First-principles data

initially clean Si(100)-p(2×2) (asymmetric dimers) with 1.7 H/nm² added, recoil ejection of H from the surface, outward normal impulse on an outermost hydrogen atom bound to 1 surface silicon atom, 1.18 nm² simulation cell at 0 K by RPBE on r²SCAN geometries (remark: the same calculation in r2SCAN missed its lab check on differences between elements' cohesive energies) => unrelaxed removal energy of neutral H (all atoms fixed) 3.33 eV
clean Cu(111) + 4.6 O/nm², recoil ejection of O from the surface, outward normal impulse on an outermost oxygen atom bound to the surface via 3 copper neighbors, 0.66 nm² simulation cell at 0 K by PBEsol on r²SCAN geometries (remark: the same calculation in r2SCAN missed its lab check on differences between elements' cohesive energies) => unrelaxed removal energy of neutral O (all atoms fixed) 5.33 eV
aminated monoclinic HfO2(001), with 3.8 bridging NH2 and 3.8 bridging OH per nm², recoil ejection of O from the surface, kick along the outward normal to the O atom, which has 3 O-Hf bonds to the surface and lies 2.63 Å below the highest atom, 1.06 nm² cell at 0 K by r²SCAN+rVV10 on r²SCAN geometries (remark: not checked against measurements) => unrelaxed removal energy of neutral O (all atoms fixed) 9.99 eV
low-quartz SiO$_2$(0001) slab, 9.7 geminal silanols per nm², after OH → Cl exchange at 9.7 per nm², recoil ejection of SiCl3 from the surface, surface-normal impulse toward the vacuum on all of SiCl$_3$, linked to the slab by 1 Si–O bond, its Si located 1.94 Å below the uppermost atom, 1.44 nm² cell at 0 K by PBEsol on r²SCAN geometries (remark: not checked against measurements) => energy to remove a neutral SiCl$_3$ fragment to infinity without any relaxation 5.40 eV